First-principles data

When MgPt6Zn (Fm-3m) is calculated with PBEsol, the polycrystalline longitudinal sound velocity is 4.430 km s⁻¹, the transverse acoustic velocity v_T in polycrystalline form is 2.244 km s⁻¹ and the Debye temperature derived from elastic moduli is 305.4 K.
When MgZnCd2TeSe3 (Cm) is calculated with PBEsol, the polycrystalline longitudinal sound velocity is 3.745 km s⁻¹, the transverse acoustic velocity v_T in polycrystalline form is 1.807 km s⁻¹ and the Debye temperature derived from elastic moduli is 200.1 K.